Calculated properties

monoclinic zinc protactinium iodide (Zn2PaI8) in C2/m, No. 12 by r2SCAN+rVV10 -> sizes of spin moments (with spin-orbit coupling, Pa) 0.94 μB
monoclinic ThS2Br2 in C2/m, No. 12 by r2SCAN with spin–orbit coupling -> valence spin splitting 0.00 meV, valence spin splitting coefficient α 0.00 eV Å, conduction spin splitting 0.00 meV, conduction spin splitting coefficient α 0.00 eV Å